Computed values

At the r2SCAN+rVV10 level, NbOTe4Cl4 (P-1) shows a computed bandgap of 0.77 eV.
According to r2SCAN, Sr2Zn7 (R-3m) has a plasma energy ħω_p of 4.17 eV, a root-mean-square Fermi velocity of 5.79 ×10⁵ m/s, an interconnect figure of merit ρλ of 17.5 ×10⁻¹⁶ Ω m², a ħω_p,min of 2.93 eV, a max. plasma freq. of 4.68 eV and a best-axis ρλ of 14.5 ×10⁻¹⁶ Ω m².